Calculated properties

RPBE gives CoPd<sub>4</sub>PtSi<sub>3</sub> (Pm) a heat of formation of -0.50 eV per atom.